Computed values

r²SCAN+U run on calcium vanadium oxide (CaV₁₃O₁₈) (P1, triclinic) finished: calculated minimum direct band gap = 0.65 eV
r²SCAN+D4 run on Cd₃O(OH)₄ (P3̄m1, trigonal) finished: calculated minimum direct band gap = 1.47 eV